DFT results

PBE run on orthorhombic ZrGeO4 (Cmmm, orthorhombic), (010) slab, 6.8 Å film finished: IP = 7.45 eV
revPBE+D3(BJ) run on CaCuP (P63/mmc), (11-20) surface, 6.1 Å film finished: IP = 4.02 eV
HSE06 run on orthorhombic CrOCl (Pmmn, orthorhombic), free-standing 2D crystal, 2 layers finished: IP = 7.55 eV
LDA run on β-GaS (P6_3/mmc, hexagonal), free-standing 2D crystal, 2 layers finished: IP = 5.94 eV [lab value: GaS (P63/mmc): ionisation energy 6.5 eV]